Computed values

Crystal  Symmetry  Case  Method  Result
triclinic Au₂BaSiS₃Se  P1, #1  P_S defect (site 3 of 3), 16.7% P doping  r2SCAN meta-GGA  lattice constant a 6.497 Å; lattice constant b 6.453 Å; lattice constant c 6.533 Å; mean distance from the doped site to its 2 nearest neighbours 2.268 Å; change in volume per atom -2.505 %
triclinic CoSb₂F₁₂  P1̄, #2  -  r2SCAN meta-GGA  net magnetic moment 0.20 μB/atom
orthorhombic Al₂NiLu(110) surface  Cmcm, #63  film thickness 11.1 Å  v2-sregTM  work function 4.59 eV
hexagonal Ir₆HfSi₄  P6̄m2, #187  -  r2SCAN meta-GGA  density of states within about 0.4 eV of the Fermi level 0.365 states/eV per atom